Simulation summary

La2 O5 Zr1 (space group C2/c); r2SCAN; energy of formation: -3.73 eV per atom
Ga1 S3 Tm1 (space group Ama2); r²SCAN+rVV10 (remark: 4f moments left out); net moment: 0.00 μB per atom
Se3 Tb4 Zn1 (space group I4/mmm); r2SCAN; density: 8.01 g/cm³; energy above competing phases: 9 meV/atom; states at Fermi level: 0.35 per eV per atom
Al1 As3 Ca3 (space group Pnma); an optimally tuned hybrid (PBE-based); tuned share of exact exchange at short range: 32.7 %; spread of the Wannier function that it's tuned on: 3.20 Å²
Be1 Cu2 Si1 Te4 (space group I$\bar{4}$2m); HSE06 with spin-orbit coupling; calculated band gap: 0.60 eV
AgPd5Te8 (space group F-43m), (210) surface; r2SCAN; surface energy: 0.43 J/m²
N1 Ti4 Zr1 (space group C2/c), (3 1 0) slab; r2SCAN; surface energy: 2.24 J/m²
Cd1 Cs2 O4 Sn1 (space group I$\bar{4}$); r²SCAN+rVV10; volume: 20.6 Å³ per atom
Sc5Ge4 (space group Pnma); r2SCAN; net moment: 0.00 μB per atom
Ga7AlP8 (space group F-43m); r²SCAN+rVV10; calculated band gap: 1.79 eV
RbHfF5 (space group Cmce); r2SCAN; static permittivity that screens a point charge: 8.0
Ba12V4O19 (space group C2/m); r2SCAN; shear modulus: 35 GPa; Young's modulus: 92 GPa